Calculated properties

Task: estimate the r2SCAN+rVV10 result for a single P adatom on clean NiAl(110).
Answer: distance to the nearest Ni atom (at its lowest site) 2.21 Å, height above the clean surface's outermost atom (at its lowest site) 1.36 Å, Bader charge (at its lowest site) -1.14 e and magnitude of its Hirshfeld spin moment (at its lowest site) 0.00 μB

Task: estimate the RPBE result for a single Fe adatom at an A step (with a square microfacet) of Ni(111).
Answer: distance to the nearest Ni atom (at the step's foot) 2.34 Å, Bader charge (at the step's foot) 0.37 e and magnitude of its Hirshfeld spin moment (at the step's foot) 3.26 μB

Q: What does DFT-PBEsol give for a single Cu adatom on two layers of pseudomorphic Ni on Ru(0001) (remark: the adatom is metastable, as it's lower once it enters or rearranges the surface; it's partly embedded in the top layer; the added element's arrangement is assumed)?
A: The distance to the nearest Ni atom (at its lowest site) is 2.28 Å, the height above the clean surface's outermost atom (at its lowest site) is 0.80 Å, the Bader charge (at its lowest site) is -0.03 e and the magnitude of its Hirshfeld spin moment (at its lowest site) is 0.03 μB.

Q: What does r2SCAN+rVV10 give for a single Bi adatom on clean NiSi(010) (Pnma setting with b as the shortest axis) (remark: the thin slab distorts; the surface is metastable, as it has a lower form)?
A: The distance to the nearest Ni atom (at its lowest site) is 2.68 Å, the height above the clean surface's outermost atom (at its lowest site) is 1.66 Å, the Bader charge (at its lowest site) is 0.24 e and the magnitude of its Hirshfeld spin moment (at its lowest site) is 0.00 μB.